First-principles data

- wurtzite AlN [P63mc], Mg on Al's site next to Ti on Al's site, charge -1, spin 1/2, about Cs symmetry, nucleus: Al with 4 N at 1.84 to 1.90 Å, 3.12 Å from the atom with the most spin, mean of 2 alike: HSE06 (remark: the isotropic part lacks core polarization) smallest-magnitude principal value of the ²⁷Al hyperfine tensor 6.30 MHz, intermediate-magnitude principal value of the ²⁷Al hyperfine tensor 6.48 MHz, ²⁷Al principal hyperfine constant A_ii (largest in magnitude) 9.12 MHz